{"formula": "In4SeS3", "sg": "P1", "xc": "HSE06+D3", "remark": "doubtful: it relaxed to a cell whose proportions differ from the given one's by over 8%", "enthalpy of mixing ΔH_mix from the C2/m end members InSe and InS [meV per atom]": 2.605}